Calculated properties

reaction Cu(dmap)2(g) → Cu(s) + Hdmap(g) + CH3N(CH3)CH2C(CH3)O(g), Hdmap: 1-dimethylamino-2-propanol, dmap: 1-dimethylamino-2-propoxide by RPBE//rev-vdW-DF2 (remark: this method missed its lab check, putting depositions too far uphill) => electronic reaction energy -1.09 eV, reaction free energy with each gas at 1 bar (200 °C) -2.20 eV, reaction free energy with each gas at 1 bar (300 °C) -2.42 eV, reaction free energy with each gas at 1 bar (400 °C) -2.64 eV
the reaction Co(EtCp)2(g) + 14 O2(g) → Co(s) + 14 CO2(g) + 9 H2(g) by optB88-vdW//rev-vdW-DF2 (remark: this method missed its lab check, putting depositions too far uphill) => electronic reaction energy -55.06 eV, reaction free energy with each gas at 1 bar (200 °C) -60.47 eV, reaction free energy with each gas at 1 bar (300 °C) -61.34 eV, reaction free energy with each gas at 1 bar (400 °C) -62.24 eV
deposition reaction Mo(C6H6)2 + Si2H6 → MoSi2 + 2 C6H6 + 3 H2 (solid MoSi2, all other species gaseous) by r2SCAN+rVV10//rev-vdW-DF2 (remark: this method missed its lab check, putting depositions too far uphill) => electronic reaction energy -3.42 eV, reaction free energy with each gas at 1 bar (200 °C) -5.13 eV, reaction free energy with each gas at 1 bar (300 °C) -5.47 eV, reaction free energy with each gas at 1 bar (400 °C) -5.81 eV
reaction Ti(N(CH3)2)3Cp(g) + 3/2 (CH3)2NNH2(g) → TiN(s) + CpH(g) + 3/2 HN(CH3)2(g) + 3 CH3NCH2(g) + H2(g) + 1/2 NH3(g) by RPBE//rev-vdW-DF2 (remark: this method missed its lab check, putting depositions too far uphill) => electronic reaction energy -0.18 eV, reaction free energy with each gas at 1 bar (200 °C) -4.00 eV, reaction free energy with each gas at 1 bar (300 °C) -4.68 eV, reaction free energy with each gas at 1 bar (400 °C) -5.36 eV
the reaction MoO2(acac)2(g) + 11/2 O2(g) → Mo(s) + 10 CO(g) + 7 H2O(g), acac: acetylacetonate by optB88-vdW//rev-vdW-DF2 (remark: this method missed its lab check, putting depositions too far uphill) => electronic reaction energy -9.55 eV, reaction free energy with each gas at 1 bar (200 °C) -18.03 eV, reaction free energy with each gas at 1 bar (300 °C) -19.67 eV, reaction free energy with each gas at 1 bar (400 °C) -21.28 eV
reaction Ru(cymene)(chd)(g) + O2(g) → Ru(s) + cyclo[C(C(CH2)(CH3))CHCHC(CH3)CHCH](g) + C6H6(g) + 2 H2O(g), chd: 1,3-cyclohexadiene, cymene: p-cymene by r2SCAN+rVV10//rev-vdW-DF2 (remark: this method missed its lab check, putting depositions too far uphill) => electronic reaction energy -4.24 eV, reaction free energy with each gas at 1 bar (200 °C) -5.96 eV, reaction free energy with each gas at 1 bar (300 °C) -6.30 eV, reaction free energy with each gas at 1 bar (400 °C) -6.64 eV
the reaction HfF4(g) + 4 SiH2Cl2(g) → HfSi2(s) + 2 SiF2(g) + 8 HCl(g) by rev-vdW-DF2 (remark: this method missed its lab check, putting depositions too far uphill) => electronic reaction energy 8.44 eV, reaction free energy with each gas at 1 bar (200 °C) 5.19 eV, reaction free energy with each gas at 1 bar (300 °C) 4.56 eV, reaction free energy with each gas at 1 bar (400 °C) 3.93 eV
the reaction Cu(hfac)2(g) + 3 Al(C2H5)3(g) → CuAl(s) + 2 Al(C2H5)2(hfac)(g) + 5 C2H4(g) + 5/2 H2(g), hfac: hexafluoroacetylacetonate by r2SCAN+rVV10//rev-vdW-DF2 (remark: this method missed its lab check, putting depositions too far uphill) => electronic reaction energy -0.50 eV, reaction free energy with each gas at 1 bar (200 °C) -4.32 eV, reaction free energy with each gas at 1 bar (300 °C) -4.99 eV, reaction free energy with each gas at 1 bar (400 °C) -5.64 eV
reaction Ir(EtCp)(chd)(g) + 3/4 O2(g) → Ir(s) + cyclo[C(CHCH3)CHCHCHCH](g) + C6H6(g) + 3/2 H2O(g), chd: 1,3-cyclohexadiene by rev-vdW-DF2 (remark: this method missed its lab check, putting depositions too far uphill) => electronic reaction energy -3.19 eV, reaction free energy with each gas at 1 bar (200 °C) -4.69 eV, reaction free energy with each gas at 1 bar (300 °C) -4.99 eV, reaction free energy with each gas at 1 bar (400 °C) -5.28 eV
reaction Co(acac)3(g) + 2/3 Si3H8(g) → CoSi2(s) + 3 CH3CCH(g) + 6 CO(g) + 43/6 H2(g), acac: acetylacetonate by optB88-vdW//rev-vdW-DF2 (remark: this method missed its lab check, putting depositions too far uphill) => electronic reaction energy 13.19 eV, reaction free energy with each gas at 1 bar (200 °C) 1.39 eV, reaction free energy with each gas at 1 bar (300 °C) -0.70 eV, reaction free energy with each gas at 1 bar (400 °C) -2.79 eV
reaction 7 [Al(CH3)2Cl]2(g) + ZrI4(g) → ZrAl3(s) + 4 Al(CH3)2I(g) + 7 Al(CH3)Cl2(g) + 13 CH3(g) by RPBE//rev-vdW-DF2 (remark: this method missed its lab check, putting depositions too far uphill) => electronic reaction energy 28.46 eV, reaction free energy with each gas at 1 bar (200 °C) 14.96 eV, reaction free energy with each gas at 1 bar (300 °C) 12.49 eV, reaction free energy with each gas at 1 bar (400 °C) 10.06 eV
reaction Co(acac)3(g) + 3/2 SiH3Cl(g) → CoSi(s) + 21/8 CH3CHCHC(CH3)O(g) + 1/2 SiHCl3(g) + 3/2 CO2(g) + 3/8 CO(g) + 2 H2(g), acac: acetylacetonate by optB88-vdW//rev-vdW-DF2 (remark: this method missed its lab check, putting depositions too far uphill) => electronic reaction energy 1.19 eV, reaction free energy with each gas at 1 bar (200 °C) -2.47 eV, reaction free energy with each gas at 1 bar (300 °C) -3.16 eV, reaction free energy with each gas at 1 bar (400 °C) -3.86 eV
reaction TiCpCl3(g) + 3 SiH4(g) → TiSi2(s) + CpH(g) + SiCl2(g) + 5 H2(g) + HCl(g) by r2SCAN+rVV10//rev-vdW-DF2 (remark: this method missed its lab check, putting depositions too far uphill) => electronic reaction energy 3.24 eV, reaction free energy with each gas at 1 bar (200 °C) 0.79 eV, reaction free energy with each gas at 1 bar (300 °C) 0.32 eV, reaction free energy with each gas at 1 bar (400 °C) -0.16 eV
reaction Zr(CH3O)(MeCp)2(CH3)(g) + 4 SiH3Cl(g) → ZrSi2(s) + MeCpH(g) + cyclo[C(CH2)CHCHCHCH](g) + 2 SiCl2(g) + 1/2 C2H4(g) + HCHO(g) + 7 H2(g), MeCpH: 1-methylcyclopentadiene by r2SCAN+rVV10//rev-vdW-DF2 (remark: this method missed its lab check, putting depositions too far uphill) => electronic reaction energy 8.29 eV, reaction free energy with each gas at 1 bar (200 °C) 3.00 eV, reaction free energy with each gas at 1 bar (300 °C) 2.05 eV, reaction free energy with each gas at 1 bar (400 °C) 1.09 eV
reaction 1.362 W(s) + HCHO(g) → 0.02128 W17O47(s) + WC(s) + H2(g) by rev-vdW-DF2 (remark: not checked against measurements) => electronic reaction energy -2.45 eV, reaction free energy with each gas at 1 bar (200 °C) -2.29 eV, reaction free energy with each gas at 1 bar (300 °C) -2.23 eV, reaction free energy with each gas at 1 bar (400 °C) -2.17 eV
the reaction Nb(CH3)3Cl2(g) + 9/4 SiH3CH3(g) → NbSi2(s) + 1/4 SiCl2(g) + 21/4 CH4(g) + 3/2 HCl(g) by r2SCAN+rVV10//rev-vdW-DF2 (remark: this method missed its lab check, putting depositions too far uphill) => electronic reaction energy -3.74 eV, reaction free energy with each gas at 1 bar (200 °C) -5.21 eV, reaction free energy with each gas at 1 bar (300 °C) -5.56 eV, reaction free energy with each gas at 1 bar (400 °C) -5.91 eV
reaction W((CH3)3CN)2(N(CH3)2)2(g) + CH3CH(CH3)OH(g) → W(s) + 2 CH3C(CH3)NH(g) + CH3C(CH3)O(g) + 2 CH3NCH2(g) + 2 CH4(g) by r2SCAN+rVV10//rev-vdW-DF2 (remark: this method missed its lab check, putting depositions too far uphill) => electronic reaction energy 3.28 eV, reaction free energy with each gas at 1 bar (200 °C) -1.05 eV, reaction free energy with each gas at 1 bar (300 °C) -1.86 eV, reaction free energy with each gas at 1 bar (400 °C) -2.65 eV
reaction 2 Ni(acac)2(g) + 7 Al(C2H5)3(g) → Ni2Al3(s) + 4 Al(C2H5)2(acac)(g) + 13 C2H4(g) + 13/2 H2(g), acac: acetylacetonate by RPBE//rev-vdW-DF2 (remark: this method missed its lab check, putting depositions too far uphill) => electronic reaction energy -1.00 eV, reaction free energy with each gas at 1 bar (200 °C) -11.25 eV, reaction free energy with each gas at 1 bar (300 °C) -13.03 eV, reaction free energy with each gas at 1 bar (400 °C) -14.79 eV
the reaction NiCl2(g) + HCOOH(g) → Ni(s) + CO2(g) + 2 HCl(g) by RPBE//rev-vdW-DF2 (remark: this method missed its lab check, putting depositions too far uphill) => electronic reaction energy -1.08 eV, reaction free energy with each gas at 1 bar (200 °C) -1.65 eV, reaction free energy with each gas at 1 bar (300 °C) -1.74 eV, reaction free energy with each gas at 1 bar (400 °C) -1.82 eV
reaction Cu(P(CH3)3)(acac)(g) + 3/2 [Al(N(CH3)2)3]2(g) → CuAl2(s) + Al(N(CH3)2)2(acac)(g) + P(CH3)3(g) + 7/2 HN(CH3)2(g) + 7/2 CH3NCH2(g), acac: acetylacetonate by r2SCAN+rVV10//rev-vdW-DF2 (remark: this method missed its lab check, putting depositions too far uphill) => electronic reaction energy 6.63 eV, reaction free energy with each gas at 1 bar (200 °C) 0.92 eV, reaction free energy with each gas at 1 bar (300 °C) -0.17 eV, reaction free energy with each gas at 1 bar (400 °C) -1.25 eV
the reaction MoH2Cp2(g) + 7/2 N2H4(g) → MoN(s) + 2 C2H2(g) + 6 HCN(g) + 8 H2(g) by rev-vdW-DF2 (remark: this method missed its lab check, putting depositions too far uphill) => electronic reaction energy 9.54 eV, reaction free energy with each gas at 1 bar (200 °C) -0.47 eV, reaction free energy with each gas at 1 bar (300 °C) -2.11 eV, reaction free energy with each gas at 1 bar (400 °C) -3.77 eV
the reaction Mo2N(s) + MoO2Cl2(g) → MoCl2(s) + MoO2(s) + MoN(s) by RPBE//rev-vdW-DF2 (remark: this method missed its lab check, putting depositions too far uphill) => electronic reaction energy -0.62 eV, reaction free energy with each gas at 1 bar (200 °C) 0.64 eV, reaction free energy with each gas at 1 bar (300 °C) 0.89 eV, reaction free energy with each gas at 1 bar (400 °C) 1.13 eV
reaction 2 Ru(Me-amd)2(CO)2(g) + 3 SiH3CH3(g) → Ru2Si3(s) + 4 CH3NCCH2(g) + 3/2 C2H2(g) + 4 HCN(g) + 4 CO(g) + 27/2 H2(g), Me-amd: N,N'-dimethylacetamidinate by r2SCAN+rVV10//rev-vdW-DF2 (remark: this method missed its lab check, putting depositions too far uphill) => electronic reaction energy 22.46 eV, reaction free energy with each gas at 1 bar (200 °C) 5.20 eV, reaction free energy with each gas at 1 bar (300 °C) 2.22 eV, reaction free energy with each gas at 1 bar (400 °C) -0.78 eV
the reaction 5 Mo(CO)6(g) + 6 SiH2I2(g) → Mo5Si3(s) + 3 SiI4(g) + 30 CO(g) + 6 H2(g) by r2SCAN+rVV10//rev-vdW-DF2 (remark: this method missed its lab check, putting depositions too far uphill) => electronic reaction energy 22.63 eV, reaction free energy with each gas at 1 bar (200 °C) 2.79 eV, reaction free energy with each gas at 1 bar (300 °C) -0.96 eV, reaction free energy with each gas at 1 bar (400 °C) -4.67 eV
reaction Ni(acac)2(g) + SiCl4(g) + 5 H2(g) → NiSi(s) + 2 CH2CHCHCCH2(g) + 4 HCl(g) + 4 H2O(g), acac: acetylacetonate by r2SCAN+rVV10//rev-vdW-DF2 (remark: this method missed its lab check, putting depositions too far uphill) => electronic reaction energy 5.78 eV, reaction free energy with each gas at 1 bar (200 °C) 3.04 eV, reaction free energy with each gas at 1 bar (300 °C) 2.43 eV, reaction free energy with each gas at 1 bar (400 °C) 1.83 eV
the reaction Ni(tmeda)Cl2(g) + 6 [AlH(CH3)2]2(g) → NiAl3(s) + 7 Al(CH3)3(g) + 2 Al(CH3)2Cl(g) + CH3N(CH3)CH2CH2NCH2(g) + 13/2 H2(g), tmeda: tetramethylethylenediamine by r2SCAN+rVV10//rev-vdW-DF2 (remark: this method missed its lab check, putting depositions too far uphill) => electronic reaction energy 2.97 eV, reaction free energy with each gas at 1 bar (200 °C) -4.68 eV, reaction free energy with each gas at 1 bar (300 °C) -6.11 eV, reaction free energy with each gas at 1 bar (400 °C) -7.54 eV
reaction 7/2 W(s) + SiH(CH3)3(g) → 1/2 WSi2(s) + 3 WC(s) + 5 H2(g) by r2SCAN+rVV10//rev-vdW-DF2 (remark: not checked against measurements) => electronic reaction energy 0.85 eV, reaction free energy with each gas at 1 bar (200 °C) -1.90 eV, reaction free energy with each gas at 1 bar (300 °C) -2.29 eV, reaction free energy with each gas at 1 bar (400 °C) -2.68 eV
the reaction 12 HfCpCl3(g) + SiCl4(g) → Hf2Si(s) + 10 HfCl4(g) + 30 C2H2(g) by optB88-vdW//rev-vdW-DF2 (remark: this method missed its lab check, putting depositions too far uphill) => electronic reaction energy 73.46 eV, reaction free energy with each gas at 1 bar (200 °C) 48.95 eV, reaction free energy with each gas at 1 bar (300 °C) 44.47 eV, reaction free energy with each gas at 1 bar (400 °C) 39.96 eV
reaction Sc(MeCp)3(g) + SiH4(g) → ScSi(s) + 3 cyclo[C(CH2)CHCHCHCH](g) + 7/2 H2(g) by rev-vdW-DF2 (remark: this method missed its lab check, putting depositions too far uphill) => electronic reaction energy 5.39 eV, reaction free energy with each gas at 1 bar (200 °C) 1.93 eV, reaction free energy with each gas at 1 bar (300 °C) 1.32 eV, reaction free energy with each gas at 1 bar (400 °C) 0.71 eV
reaction Ru(acac)2(CO)2(g) + 11/6 SiH3Cl(g) → RuSi(s) + 1/6 SiHCl3(g) + 2 CH3CHO(g) + 4/3 CH3CCH(g) + 2/3 SiCl2(g) + 4 CO(g) + 3 H2(g), acac: acetylacetonate by RPBE//rev-vdW-DF2 (remark: this method missed its lab check, putting depositions too far uphill) => electronic reaction energy 6.07 eV, reaction free energy with each gas at 1 bar (200 °C) -0.72 eV, reaction free energy with each gas at 1 bar (300 °C) -1.98 eV, reaction free energy with each gas at 1 bar (400 °C) -3.22 eV
reaction Pt(acac)2(g) + 3/4 CH3CH2OH(g) → Pt(s) + 7/4 Hacac(g) + 3/4 CH3CHO(g) + 3/8 C2H4(g) + 1/2 CO(g), Hacac: acetylacetone (enol), acac: acetylacetonate by optB88-vdW//rev-vdW-DF2 (remark: this method missed its lab check, putting depositions too far uphill) => electronic reaction energy 0.05 eV, reaction free energy with each gas at 1 bar (200 °C) -1.53 eV, reaction free energy with each gas at 1 bar (300 °C) -1.81 eV, reaction free energy with each gas at 1 bar (400 °C) -2.09 eV
reaction HfCp2Cl2(g) + SiCl4(g) + 8 H2(g) → HfSi(s) + 5 C2H4(g) + 6 HCl(g) by optB88-vdW//rev-vdW-DF2 (remark: this method missed its lab check, putting depositions too far uphill) => electronic reaction energy 6.70 eV, reaction free energy with each gas at 1 bar (200 °C) 5.61 eV, reaction free energy with each gas at 1 bar (300 °C) 5.25 eV, reaction free energy with each gas at 1 bar (400 °C) 4.92 eV